Simulation summary

formula	symmetry	system	functional	result
HfIrCoIn	F-43m	(110) surface, 4.5 Å film	GGA-PBEsol	net spin moment 0.00 μB/atom
CaMgSb2	-	slab model of the (100) surface, film thickness ca. 9 Å, Miller indices {100} in the underlying tetragonal lattice, Zn substitution at the outermost Mg positions	LDA	conduction band minimum below the vacuum level 4.19 eV